hexagonal CaPdP (P-6m2, hexagonal), wavelength: 633, thickness: 10
functional: r²SCAN
yellowness b*: 2
chroma C*: 2
share of sunlight that a flat surface absorbs: 47 %
transmittance of daylight through a film 10 nm thick: 54 %
width of the hyperbolic range of photon energy: 0.62 eV
contrast of the reflectance between polarisations at 633 nm: 28 points

HfTaCN (P4/mmm)
functional: r2SCAN, from the optical spectrum
plasma energy of the free electrons: 8.08 eV